{"formula": "Sr3Ga2O6", "sg": "I4/mmm, no. 139", "case": "(001)-oriented surface, sites: 1", "xc": "the study of adsorption in the RPA (on RPBE's orbitals and r2SCAN's structures)", "ΔE_F* (RPA) [eV]": 1.53}